Calculated properties

According to r2SCAN, RhMgLa in Pnma, #62 has an elastic constant (C11) of 84.0 GPa, an elastic constant (C12) of 62.7 GPa, an elastic constant (C13) of 53.4 GPa, an elastic constant (C22) of 102 GPa, an elastic constant (C23) of 61.6 GPa and an elastic constant (C33) of 101 GPa.

At the r2SCAN level, La3Cu2Sn4 in C2/m shows an elastic constant (C44) of 45.6 GPa, an elastic constant (C55) of 35.5 GPa, an elastic constant (C66) of 43.0 GPa, an elastic constant (C15) of -14.9 GPa, an elastic constant (C25) of -3.1 GPa and an elastic constant (C35) of -12.9 GPa.

According to r2SCAN, Cu4TeSeS2 in I-4, #82 has an elastic constant (C16) of 0.8 GPa.

According to r2SCAN, Ba2CuB2O6 in C2/m, #12 has an elastic constant (C11) of 70.4 GPa, an elastic constant (C12) of 56.3 GPa, an elastic constant (C13) of 41.8 GPa, an elastic constant (C22) of 278 GPa, an elastic constant (C23) of 63.9 GPa and an elastic constant (C33) of 131 GPa.

At the r2SCAN level, Al2Pd8Mg in Immm, #71 shows an elastic constant (C11) of 218 GPa, an elastic constant (C12) of 125 GPa, an elastic constant (C13) of 130 GPa, an elastic constant (C22) of 204 GPa, an elastic constant (C23) of 133 GPa and an elastic constant (C33) of 176 GPa.

According to r2SCAN, MnTmGe in Pnma, #62 has an elastic constant (C11) of 168 GPa, an elastic constant (C12) of 59.8 GPa, an elastic constant (C13) of 46.1 GPa, an elastic constant (C22) of 160 GPa, an elastic constant (C23) of 47.7 GPa and an elastic constant (C33) of 147 GPa.

At the r2SCAN level, Tutton salt Rb2Mg(SeO4)2·6H2O shows an elastic constant (C44) of 8.8 GPa, an elastic constant (C55) of 13.9 GPa, an elastic constant (C66) of 5.8 GPa, an elastic constant (C15) of -4.2 GPa, an elastic constant (C25) of 1.5 GPa and an elastic constant (C35) of -1.2 GPa.

According to r2SCAN, Al2Ag2Ba in I4/mmm, #139 has an elastic constant (C11) of 89.5 GPa, an elastic constant (C12) of 20.3 GPa, an elastic constant (C13) of 39.4 GPa, an elastic constant (C33) of 65.6 GPa, an elastic constant (C44) of 31.8 GPa and an elastic constant (C66) of 6.9 GPa.

At the r2SCAN level, Ga5Co6Ge in Cmmm, #65 shows an elastic constant (C11) of 315 GPa, an elastic constant (C12) of 106 GPa, an elastic constant (C13) of 146 GPa, an elastic constant (C22) of 312 GPa, an elastic constant (C23) of 147 GPa and an elastic constant (C33) of 255 GPa.

According to r²SCAN+U, V2CaO4 in Fddd, #70 has an elastic constant (C44) of 66.8 GPa, an elastic constant (C55) of 61.8 GPa and an elastic constant (C66) of 93.1 GPa.

At the r2SCAN level, CuY4Ge8 in Pmm2, #25 shows an elastic constant (C11) of 168 GPa, an elastic constant (C12) of 49.6 GPa, an elastic constant (C13) of 55.6 GPa, an elastic constant (C22) of 144 GPa, an elastic constant (C23) of 56.1 GPa and an elastic constant (C33) of 117 GPa.

At the r²SCAN+rVV10 level, WNb2SeS5 in Cm, #8 shows an elastic constant (C46) of 3.3 GPa.

According to r2SCAN, Cu2YAs2 in P-3m1, #164 has an elastic constant (C11) of 162 GPa, an elastic constant (C12) of 60.2 GPa, an elastic constant (C13) of 70.3 GPa, an elastic constant (C33) of 142 GPa, an elastic constant (C44) of 12.4 GPa and an elastic constant (C14) of 6.9 GPa.

At the r2SCAN level, A15 Ta3Sb shows an elastic constant (C11) of 386 GPa, an elastic constant (C12) of 106 GPa and an elastic constant (C44) of 68.7 GPa.

According to r2SCAN, Au5Ca4Si2 in P2/m, #10 has an elastic constant (C46) of -3.7 GPa.

According to r²SCAN+rVV10, Ta4ZnTe4Se4 in F-43m, #216 has an elastic constant (C11) of 106 GPa, an elastic constant (C12) of 49.3 GPa and an elastic constant (C44) of 43.9 GPa.

At the r2SCAN level, RhTa2Hf2 in I4/mmm, #139 shows an elastic constant (C11) of 239 GPa, an elastic constant (C12) of 137 GPa, an elastic constant (C13) of 138 GPa, an elastic constant (C33) of 251 GPa, an elastic constant (C44) of 74.2 GPa and an elastic constant (C66) of 71.6 GPa.

At the r2SCAN level, Zn5CuSc6 in Cmmm, #65 shows an elastic constant (C11) of 164 GPa, an elastic constant (C12) of 23.5 GPa, an elastic constant (C13) of 66.1 GPa, an elastic constant (C22) of 165 GPa, an elastic constant (C23) of 65.4 GPa and an elastic constant (C33) of 121 GPa.

According to r²SCAN+rVV10, HgPrCsSe3 in Cmcm, #63 has an elastic constant (C44) of 9.1 GPa, an elastic constant (C55) of 19.2 GPa and an elastic constant (C66) of 16.6 GPa.

According to r2SCAN, Sr6Nb2O11 in P1 has an elastic constant (C45) of 1.8 GPa, an elastic constant (C46) of 0.4 GPa and an elastic constant (C56) of 0.0 GPa.

At the r2SCAN level, tetragonal NbO5P shows an elastic constant (C11) of 213 GPa, an elastic constant (C12) of -35.5 GPa, an elastic constant (C13) of 23.3 GPa, an elastic constant (C33) of 105 GPa, an elastic constant (C44) of 42.6 GPa and an elastic constant (C66) of 63.2 GPa.

At the r2SCAN level, SnCu3Se2S2 in C2, #5 shows an elastic constant (C11) of 109 GPa, an elastic constant (C12) of 63.3 GPa, an elastic constant (C13) of 50.0 GPa, an elastic constant (C22) of 93.7 GPa, an elastic constant (C23) of 64.0 GPa and an elastic constant (C33) of 109 GPa.

At the r2SCAN level, IrSrGe3 in I4mm, #107 shows an elastic constant (C11) of 160 GPa, an elastic constant (C12) of 52.2 GPa, an elastic constant (C13) of 65.6 GPa, an elastic constant (C33) of 167 GPa, an elastic constant (C44) of 43.1 GPa and an elastic constant (C66) of 43.4 GPa.

At the r²SCAN+U level, Mn3Cr2TiP6O24 in P1, #1 shows an elastic constant (C44) of 48.4 GPa, an elastic constant (C55) of 49.4 GPa, an elastic constant (C66) of 57.8 GPa, an elastic constant (C14) of -10.2 GPa, an elastic constant (C15) of -4.9 GPa and an elastic constant (C16) of -11.5 GPa.

At the r2SCAN level, CuGaCr4S8 in F-43m shows an elastic constant (C11) of 151 GPa, an elastic constant (C12) of 69.9 GPa and an elastic constant (C44) of 53.8 GPa.

At the r²SCAN+rVV10 level, Sr5As2P6 in C2/m, #12 shows an elastic constant (C46) of 12.2 GPa.

According to r2SCAN, CrThO4(IO3)2 in P212121 has an elastic constant (C44) of 28.1 GPa, an elastic constant (C55) of 21.0 GPa and an elastic constant (C66) of 28.8 GPa.

According to r2SCAN, Mo2CoNi in Pmm2 has an elastic constant (C11) of 398 GPa, an elastic constant (C12) of 133 GPa, an elastic constant (C13) of 169 GPa, an elastic constant (C22) of 424 GPa, an elastic constant (C23) of 141 GPa and an elastic constant (C33) of 434 GPa.

At the r2SCAN level, Pd5Fe2 in C2/c, #15 shows an elastic constant (C11) of 242 GPa, an elastic constant (C12) of 137 GPa, an elastic constant (C13) of 129 GPa, an elastic constant (C22) of 261 GPa, an elastic constant (C23) of 145 GPa and an elastic constant (C33) of 247 GPa.

At the r²SCAN+U level, CaMoO3 in P21/c shows an elastic constant (C44) of 110 GPa, an elastic constant (C55) of 84.1 GPa, an elastic constant (C66) of 67.2 GPa, an elastic constant (C15) of 17.1 GPa, an elastic constant (C25) of -6.1 GPa and an elastic constant (C35) of 0.3 GPa.

At the r2SCAN level, Mo4W4V3 in C2/m, #12 shows an elastic constant (C11) of 414 GPa, an elastic constant (C12) of 188 GPa, an elastic constant (C13) of 207 GPa, an elastic constant (C22) of 419 GPa, an elastic constant (C23) of 203 GPa and an elastic constant (C33) of 407 GPa.

At the r2SCAN level, PtV3N in Pm-3m, #221 shows an elastic constant (C11) of 451 GPa, an elastic constant (C12) of 113 GPa and an elastic constant (C44) of 131 GPa.